* Mg2Cd2Te3Se in C2: r2SCAN+rVV10 largest longitudinal-mode acousto-optic figure of merit 3.88 10⁻¹⁵ s³/kg, Brillouin figure (n⁷p²/ρv)_max 28.4 10⁻⁹ m² s/kg, orientation-averaged dn/dp -0.49 10⁻³ per GPa, maximum stress-optic coefficient 37.4 per TPa